First-principles data

We ran r2SCAN+rVV10 on a supported Mg_4 cluster on bare α-Al2O3(0001) (lowest-energy structure lying parallel to the surface) (remark: the flat form isn't level) and found that its shortest Mg-Mg distance in the cluster is 2.99 Å, its shortest bond length to surface O is 2.01 Å, its cluster net spin magnetic moment from Hirshfeld analysis is 0.3 Bohr magnetons and its adhesion energy relative to the free cluster frozen in its supported geometry (positive = bound) is 6.58 eV.